V4NiGa (100) (Cmmm), 7.8 Å thick; DFT (LDA); DOS within ~0.2 eV of E_F: 1.084 states/eV per atom
VRuO3 (P-1); DFT-PBEsol; DOS within ~0.2 eV of E_F: 0.506 states/eV per atom; spin polarization ratio near the Fermi energy: 31.12 %; maximum site-projected spin moment: 0.904 Bohr magnetons
Hf2TiAl3 (10-10) (P6_3/mmc), 13.9 Å thick; DFT-HSE06; DOS within ~0.2 eV of E_F: 0.662 states/eV per atom
LaAuAgGe2 (100) (I-4m2), 4.4 Å thick; DFT-PBEsol; DOS within ~0.2 eV of E_F: 0.369 states/eV per atom